{"compound": "low-density amorphous InGaZnO4 (5.53 g/cm³)", "system": "O atom (bonded to 3 In and 1 Zn; 3.04 Å from the defect) at an O vacancy holding two H (charge 0; as two H on metals; the missing O was bonded to 2 In and 1 Zn; nearest metals In at 2.0 Å, Zn at 2.1 Å, In at 2.1 Å, Zn at 3.6 Å and Zn at 3.6 Å)", "method": "HSE06 on r²SCAN geometries", "remark": "such values missed their lab check; a learned potential made the glass", "¹⁷O QCC (C_Q) [MHz]": -1.74}